With r2SCAN+SOC, we obtain for tetragonal Al4CuIr3 in I4/mmm, #139 (I4/mmm site ordering, fraction of unlike pairs = 42%) a D(E) averaged from about 0.4 eV below to about 0.4 eV above EF of 0.248 states/eV per atom.